| compound | system | method | normal kinetic energy of MoF at 14.61 fs [eV] | normal kinetic energy of MoF at 29.61 fs [eV] | normal kinetic energy of MoF at 46.19 fs [eV] | normal kinetic energy of MoF at 64.3 fs [eV] | normal kinetic energy of MoF at 85.42 fs [eV] | normal kinetic energy of MoF at 114.84 fs [eV] |
|---|---|---|---|---|---|---|---|---|
| clean Mo(110) surface after addition of 3.6 F/nm² | recoil ejection of MoF from the surface, MoF kicked as a unit along the outward surface normal, shared ligands included, bound by 10 Mo-Mo and 2 F-Mo bonds, Mo 1.43 Å below the topmost atom, 0.84 nm² supercell, T = 0 K, one 9.093 eV recoil trajectory | r2SCAN molecular dynamics | 7.76 | 5.97 | 4.63 | 3.58 | 2.53 | 1.56 |